First-principles data

r²SCAN gives the (0001) facet of Pt3Se4 (space group R-3m, rhombohedral) an E_ads(O) from r2SCAN of 2.163 eV, an OOH adsorption energy (r2SCAN) of 4.50 eV and a difference in adsorption energy (O minus OOH) at the r2SCAN level of -2.34 eV.

r²SCAN gives the (11-1) facet of Rh2Ca2Sb (space group C2/c, monoclinic) an E_ads(O) from r2SCAN of -1.68 eV, an E_ads(C) from r2SCAN of 1.93 eV and a carbon adsorption energy minus oxygen adsorption energy with the r2SCAN meta-GGA functional of 3.609 eV.